Calculated properties

When the decomposition of adsorbed Ni(cyclo[CCHCHCHCH])(CH2CHCH2) to adsorbed Ni(CH2CHCH2) and adsorbed cyclo[CCHCHCHCH] on the aluminum-terminated (10-11) surface of Ni2Al3 is calculated with harmonic transition-state theory on r²SCAN+rVV10//rev-vdW-DF2 (remark: the same calculation in rev-vdW-DF2 missed its lab check on barriers), the lg(k_rev/s⁻¹) at 300 °C, site-normalised, unit coverages is 6.3.